First-principles data

PBEsol predicts that the Ni vacancy on Ni/Si-terminated δ-Ni2Si(001) (bulk-truncated surface, most stable termination) (remark: the same calculation in r2SCAN missed its lab check on pure metals' adatoms; a lower form of the defect may exist; this ideal face wouldn't be stable in equilibrium) has a migration energy along [010] of 0.86 eV and a diffusion activation energy parallel to [010], including the defect formation energy, for the stoichiometric crystal at 300 °C of 1.32 eV.